Computed values

r²SCAN+rVV10 gives C14H18O4 (space group P21, No. 4) a theoretical band gap of 3.4 eV. HSE06 predicts that CaBi(BF4)F6 (space group P21/c, No. 14) has a theoretical band gap of 5.1 eV. HSE06 gives Cs2TiF6 (space group P-3m1, No. 164) a theoretical band gap of 7.2 eV. r2SCAN gives CrNpOSe2 (space group C2/m, No. 12) a theoretical band gap of 0.0 eV.